DFT results

We ran DD-RSH-CAM on the Cl interstitial in ZnTe and found that its minimum Cl–Zn interatomic distance in charge state +1 is 2.30 Å and its minimum Cl–Zn interatomic distance in charge state -1 is 2.50 Å.